{"compound": "a-Zr-Pd (37 at.% Pd, balance Zr)", "method": "r²SCAN", "remark": "a learned potential made the glass", "elastic modulus [GPa]": 60.882}
{"compound": "a-Fe-B-P (29 at.% B and 6 at.% P, balance Fe)", "method": "r²SCAN", "remark": "a learned potential made the glass", "elastic modulus [GPa]": 193.958}
{"compound": "a-Fe-B-Nb (26 at.% B and 12 at.% Nb, balance Fe)", "method": "r²SCAN", "remark": "a learned potential made the glass; the density missed its lab check", "elastic modulus [GPa]": 173.295, "mean coordination by solid-angle shells": 11.935, "mean bond length by solid-angle shells [Å]": 2.493}
{"compound": "a-W-Si (35 at.% Si, balance W)", "method": "r²SCAN", "remark": "a learned potential made the glass", "elastic modulus [GPa]": 206.040}
{"compound": "amorphous W70Mo30", "method": "r²SCAN", "remark": "a learned potential made the glass", "elastic modulus [GPa]": 190.534}
{"compound": "a-Fe-P-B (24 at.% P and 7 at.% B, balance Fe)", "method": "r²SCAN", "remark": "a learned potential made the glass", "elastic modulus [GPa]": 130.092}
{"compound": "a-Fe-B-Co (12 at.% B and 11 at.% Co, balance Fe)", "method": "r²SCAN", "remark": "a learned potential made the glass", "elastic modulus [GPa]": 145.506}
{"compound": "a-Zr-Al-Ta (13 at.% Al and 9 at.% Ta, balance Zr)", "method": "r²SCAN", "remark": "a learned potential made the glass", "elastic modulus [GPa]": 65.084}
{"compound": "a-Fe-B-P-Ta (18 at.% B, 7 at.% P and 5 at.% Ta, balance Fe)", "method": "r²SCAN", "remark": "a learned potential made the glass; the density missed its lab check", "elastic modulus [GPa]": 164.340, "mean coordination by solid-angle shells": 12.075, "mean bond length by solid-angle shells [Å]": 2.499}
{"compound": "a-Zr3Ta2", "method": "r²SCAN", "remark": "a learned potential made the glass", "elastic modulus [GPa]": 65.577}
{"compound": "amorphous Cu50Ti37Hf13", "method": "r²SCAN", "remark": "a learned potential made the glass; the density missed its lab check", "elastic modulus [GPa]": 87.763, "mean coordination by solid-angle shells": 12.287, "mean bond length by solid-angle shells [Å]": 2.768}
{"compound": "a-W-B (28 at.% B, balance W)", "method": "r²SCAN", "remark": "a learned potential made the glass", "elastic modulus [GPa]": 239.092}
{"compound": "amorphous W50Zr50", "method": "r²SCAN", "remark": "a learned potential made the glass", "elastic modulus [GPa]": 93.945}
{"compound": "a-Fe-B-Co (11 at.% B and 8 at.% Co, balance Fe)", "method": "r²SCAN", "remark": "a learned potential made the glass", "elastic modulus [GPa]": 142.446}
{"compound": "a-Ni-Hf-Ta (31 at.% Hf and 9 at.% Ta, balance Ni)", "method": "r²SCAN", "remark": "a learned potential made the glass; the density missed its lab check", "elastic modulus [GPa]": 110.368, "mean coordination by solid-angle shells": 12.000, "mean bond length by solid-angle shells [Å]": 2.727}
{"compound": "a-Ti-Zn (41 at.% Zn, balance Ti)", "method": "r²SCAN", "remark": "a learned potential made the glass", "elastic modulus [GPa]": 91.060}